DFT results

| Formula | Symmetry | Case | Method | Remark | ⁶⁷Zn quadrupolar coupling constant CQ [MHz] | Integrated spin magnetization in the atom's Voronoi volume [electrons] |
|---|---|---|---|---|---|---|
| GaInO4Zn | P2/m | N substitutional on O next to a vacancy on the O sublattice (N_O–V_O), Ga and Zn ordered in rows, charge 0, spin 1/2, on the O site with 2 Ga and 2 Zn at a mean 1.99 Å and the O site with 2 Ga and 2 Zn at a mean 2.03 Å, about C1 symmetry, nucleus: Zn with 4 O at 1.96 to 2.17 Å, 3.32 Å from the atom with the most spin | PBEsol on HSE06 geometries | this charge is never the stable one | 35.4 | 0.118 |
| OZn | - | Al substitutional on Zn next to a vacancy on the Zn sublattice (Al_Zn–V_Zn), charge +1, spin 1, about Cs symmetry, nucleus: Zn with 4 O at 1.94 to 2.00 Å, 2.0 Å from the atom with the most spin, mean of 2 alike, the higher in isotropic coupling's size of 2 such | PBEsol on HSE06 geometries | - | 11.5 | 0.018 |
| Si | - | substitutional Ga atom next to a substitutional Zn atom (Ga_Si–Zn_Si), charge 0, spin 1/2, about Cs symmetry, nucleus: Zn with 3 Si at 2.32 to 2.40 Å, part of the defect, 2.39 Å from the atom with the most spin | r2SCAN on HSE06 geometries | probably depends on the cell's size | 58.0 | 0.077 |